DFT results

Formula & System & Functional & Breaking Ni–C bond length [Å] & Order of the breaking nickel-carbon bond from Mayer analysis & Breaking Si–Cl bond length [Å] & Order of the breaking silicon-chlorine bond from Mayer analysis & Length of the forming Ni–Cl bond [Å] & Mayer bond order of the forming Ni-Cl bond \\
\hline
transition state of the gas-phase ligand exchange Ni(CH2CHCH2)Cp + SiCl(CH3)3 → NiCpCl + Si(CH2CHCH2)(CH3)3 & triplet channel & ωB97X-D3(BJ) & 2.13 & 1.26 & 2.36 & 0.58 & 2.34 & 0.52 \\